Calculated properties

a-GaZnO (Ga:Zn = 5:1), H atom (neighbours Ga at 1.62 Å (which has 3 O), Ga at 1.69 Å (4 O); nearest O at 2.39 and 2.54 Å) at an O vacancy holding one H (charge +1; as H on metal; the missing O was bonded to 3 Ga; nearest metals Ga at 1.6 Å, Ga at 1.9 Å, Ga at 2.3 Å, Ga at 3.2 Å and Ga at 3.6 Å)
functional: LAK on r2SCAN geometries
remark: such values missed their lab check, which had only other elements; a learned potential made the glass; includes a lasting rearrangement of the glass
C_Q(²H): 0.088 MHz
η (EFG): 0.46

amorphous 2:3:1 indium-gallium-zinc oxide, H atom (of a hydroxyl; nearest O at 0.984 and 1.94 Å; its O has In at 2.23 Å (which has 6 O), In at 2.26 Å (5 O), In at 2.40 Å (6 O)) at interstitial H (charge +1; as a hydroxyl; nearest metals Ga at 2.5 Å, In at 2.6 Å, In at 2.6 Å, In at 2.8 Å and Zn at 3.2 Å)
functional: LAK on r2SCAN geometries
remark: such values missed their lab check, which had only other elements; a learned potential made the glass; includes a lasting rearrangement of the glass
C_Q(²H): 0.240 MHz
η (EFG): 0.06